DFT results

Task: estimate the r2SCAN+rVV10 result for Ag<sub>2</sub>TeS (P1, #1).
Answer: mean Bader charge (Ag) 0.25 e, mean Bader charge (Te) 0.16 e and mean Bader charge (S) -0.67 e

Q: What does r2SCAN shifted to the HSE06 gap give for Sr<sub>2</sub>GdTaO<sub>6</sub> (P2<sub>1</sub>/c, #14)?
A: The refractive index at long wavelengths is 1.97, the electronic permittivity is 3.87, the refractive index at 589 nm is 2.00, the birefringence at long wavelengths is 0.010, the birefringence at 589 nm is 0.011 and the Abbe number is 39.

Q: What does r2SCAN meta-GGA give for Sc<sub>5</sub>In<sub>2</sub>Ga<sub>2</sub> (Cmce, #64)?
A: The plasma frequency is 1.79 eV, the rms Fermi velocity is 1.85 ×10⁵ m/s, the resistivity times mean free path is 32.1 ×10⁻¹⁶ Ω m², the lowest plasma frequency is 1.56 eV, the highest plasma frequency is 1.92 eV and the resistivity times mean free path along best axis is 27.9 ×10⁻¹⁶ Ω m².

Task: estimate the r2SCAN meta-GGA result for V<sub>2</sub>PdC (R-3m, #166).
Answer: states at the Fermi level per eV per atom of its element (V 3d) 1.00, states at the Fermi level per eV per atom of its element (Pd 4d) 0.40 and states at the Fermi level per eV per atom of its element (C 2p) 0.045